Computed values

Ce4Rh3 (space group I-43d); r2SCAN meta-GGA; ΔH_f -0.7 eV/atom
tetragonal CaNPd (space group P4_2/mmc); r2SCAN meta-GGA; ΔH_f -0.6 eV/atom